Computed values

cubic Ga4N3P (P-43m), silicon atom occupying a nitrogen lattice site, 1 in 12 / MACE-MPA-0 (machine-learned potential) / ΔE_sub: 1.9 eV
Ga10AlInP10As2 (P1), Se substituting for P (site 9 of 10), 1 in 10 / DFT (PBE) (remark: doubtful: it includes the strain energy of another functional's geometry) / ΔE_sub: 0.5 eV
trigonal As3Ga4P (P3m1), aluminum atom occupying a gallium lattice site (site 3 of 4), 1 in 16 / DFT (PBE) (remark: doubtful) / ΔE_sub: -0.3 eV
trigonal CHfNZr (P3m1), titanium atom occupying a hafnium lattice site, 1 in 9 / r2SCAN meta-GGA / ΔE_sub: 0.6 eV
rhombohedral As4GaIn3 (R3m), mercury atom occupying a gallium lattice site, 1 in 4 / PET-OMat-S (machine-learned potential) / ΔE_sub: 1.0 eV
orthorhombic AlInN4Sc2 (Pmm2), gallium atom occupying an aluminum lattice site, 1 in 4 / DFT (PBEsol) / ΔE_sub: 1.9 eV
hexagonal Ga2SSe (P-6m2), germanium atom occupying a gallium lattice site (next to 1 Ga and 3 S), 1 in 16 / PBE+D3(BJ) / ΔE_sub: 1.7 eV
tetragonal Al2Mg (I4_1/amd), silicon atom occupying an aluminum lattice site, under +1.5% of biaxial strain in the (001) plane, 1 in 16 / PET-OMAD-S (machine-learned potential) / ΔE_sub: 0.0 eV
rhombohedral AlGaInO6Sc (R3), zinc atom occupying an aluminum lattice site, 1 in 4 / MACE-MPA-0 (machine-learned potential) / ΔE_sub: 4.9 eV
LaAl6 (P4/nbm), Ba substituting for La, 1 in 4 / DFT (PBEsol) / ΔE_sub: 1.2 eV
trigonal MoNbS3Se (P3m1), tellurium atom occupying a sulfur lattice site (site 2 of 3), 1 in 12 / PET-MAD-S 1.6 (machine-learned potential) (remark: doubtful: it includes the strain energy of another functional's geometry) / ΔE_sub: 0.9 eV
tetragonal Cu2LaSi2 (I4/mmm), gallium atom occupying a silicon lattice site, 1 in 10 / revPBE+D3(BJ) (remark: doubtful: it includes the strain energy of another functional's geometry) / ΔE_sub: 0.4 eV